crystal, space group, system, functional, remark, result
C11b Cr2Al, I4/mmm, -2% uniaxial strain along [100], HSE12, -, minimum optical phonon frequency ω_min at the Γ point (imaginary modes negative) 281.8 cm-1
Fr2Li2Hg2TeSe3, "C2, No. 5", -, DFT-PBEsol, doubtful, ε_∞ (isotropic average) 7.258; directionally averaged long-wavelength refractive index 2.694